Simulation summary

Compound	Symmetry	Case	Functional	Remark	Result
monoclinic S5 Se1 Ti3	Cm	-	r2SCAN+rVV10	-	lowest optical phonon at the zone centre (negative if imaginary) 76.10 cm⁻¹
monoclinic Pt2 S2 Se4 Sn1	Cm	-	rVV10	-	lowest optical phonon at the zone centre (negative if imaginary) 65.90 cm⁻¹
tetragonal ordered Cd$_{0.25}$Hg$_{0.5}$Zn$_{0.25}$Te	P-4m2	(110) biaxial strain, ε = -1%	DFT (r2SCAN)	-	lowest optical phonon at the zone centre (negative if imaginary) 22.00 cm⁻¹
tetragonal Li1 O4 Sc1 Zn2	I-42m	at the lattice parameters of LiZn$_{2}$AlO$_{4}$	DFT-PBEsol	-	lowest optical phonon at the zone centre (negative if imaginary) 141.5 cm⁻¹; mean electronic relative permittivity 4.043; long-wavelength refractive index (mean over directions) 2.011; birefringence (extraordinary less ordinary index) 0.011
orthorhombic copper germanate	-	(001) biaxial strain, ε = -1%	MACE-MPA-0+D3(BJ) (machine-learned potential)	not the ground state	lowest optical phonon at the zone centre (negative if imaginary) 60.34 cm⁻¹
CsMg4PAs2	P4/mmm	-	DFT-PBEsol	-	lowest optical phonon at the zone centre (negative if imaginary) 40.53 cm⁻¹
tetragonal Cr7 V1	I4/mmm	-	PET-OMat-S (machine-learned potential)	-	lowest optical phonon at the zone centre (negative if imaginary) 189.9 cm⁻¹
orthorhombic ruthenium monosilicide (RuSi)	Pnma	-	MACE-MPA-0 (machine-learned potential)	-	lowest optical phonon at the zone centre (negative if imaginary) 107.4 cm⁻¹
monoclinic ordered Zr$_{0.5}$Ti$_{0.5}$Ta$_{2}$Mo$_{3}$	C2/m	-	EAM (force field)	-	lowest optical phonon at the zone centre (negative if imaginary) 83.00 cm⁻¹
rhombohedral ordered TiPtGe$_{0.5}$Si$_{0.5}$	R3m	(0001) biaxial strain, ε = -2%	DFT-PBEsol	-	lowest optical phonon at the zone centre (negative if imaginary) 62.23 cm⁻¹
InGaPAs	R3m	-4.5% biaxial strain in the (0001) plane	CHGNet 0.3.0 (machine-learned potential)	-	lowest optical phonon at the zone centre (negative if imaginary) 15.01 cm⁻¹
trigonal As1 Be1 H1 Mg1	P3m1	at the lattice parameters of MgBePH	MACE-MPA-0 (machine-learned potential)	-	lowest optical phonon at the zone centre (negative if imaginary) 162.3 cm⁻¹
orthorhombic Al2 W1	Cmcm	-	DFT (r2SCAN)	-	lowest optical phonon at the zone centre (negative if imaginary) 129.2 cm⁻¹
Mg2ScNbO6	R3	-	DFT-PBEsol	-	lowest optical phonon at the zone centre (negative if imaginary) 206.3 cm⁻¹; mean electronic relative permittivity 4.577; long-wavelength refractive index (mean over directions) 2.139; birefringence (extraordinary less ordinary index) -0.041
tetragonal Nb2 W1 Zr1	P4/mmm	-	PET-OMat-S (machine-learned potential)	-	lowest optical phonon at the zone centre (negative if imaginary) 107.0 cm⁻¹
hexagonal Ni5 Ta1	P-62m	-	EAM (force field)	-	lowest optical phonon at the zone centre (negative if imaginary) 131.7 cm⁻¹
tetragonal Ag1 Ru1 Si2 Sr2	P-4m2	-	DFT-PBEsol	-	lowest optical phonon at the zone centre (negative if imaginary) 97.20 cm⁻¹; resistivity from phonons at 300 K (in the basal plane) 32.41 μΩ cm; resistivity from phonons at 300 K (along c) 37.77 μΩ cm; electron-phonon coupling constant λ 0.277; electrons' mean free path at 300 K 7.293 nm
tetragonal ordered Mg$_{0.25}$Cd$_{0.75}$Te	P-4m2	-	DFT (r2SCAN)	-	lowest optical phonon at the zone centre (negative if imaginary) 33.38 cm⁻¹
Rh2AuAl	P4/mmm	-	HISS	-	lowest optical phonon at the zone centre (negative if imaginary) 90.00 cm⁻¹
rhombohedral F6 Lu1 Rh1	R-3	-	BLYP	-	lowest optical phonon at the zone centre (negative if imaginary) 105.7 cm⁻¹
CsCdP	P63/mmc	-	DFT (LDA)	-	lowest optical phonon at the zone centre (negative if imaginary) 43.91 cm⁻¹
trigonal Ca122 (CaFe$_{2}$As$_{2}$)	P-3m1	-	DFT (r2SCAN)	not the ground state	lowest optical phonon at the zone centre (negative if imaginary) 97.53 cm⁻¹
rhombohedral ordered CaTe$_{0.25}$Se$_{0.75}$	R-3m	-	PET-MAD-S 1.6+D3(BJ) (machine-learned potential)	-	lowest optical phonon at the zone centre (negative if imaginary) 69.49 cm⁻¹
TiClI3	P63mc	-	r2SCAN+D3(BJ)	-	lowest optical phonon at the zone centre (negative if imaginary) 12.92 cm⁻¹